crystal; space group; theory; bulk modulus [GPa]
ScZrBi; No. 139; PBEsol; 82
Y4BSe3; R-3m; r2SCAN; 77
SnV4O12; C2/c; r²SCAN+rVV10; 78
Er₂Ti₂O₅S₂; No. 139; r2SCAN; 149
MgGaAlS₄; No. 62; r2SCAN; 71
AuSbSe; No. 29; r²SCAN+D4; 35
Fe₆Ga₂B; No. 123; r2SCAN; 149
La₃Co₂Sn₇; No. 65; r²SCAN+rVV10; 74
Zr₄InC₂; No. 63; r2SCAN; 151
Ca₃(BO₃)P; No. 194; r²SCAN+rVV10; 74
Cu₃InO₆; No. 65; r2SCAN; 190
V6O13; C2/m; r2SCAN; 185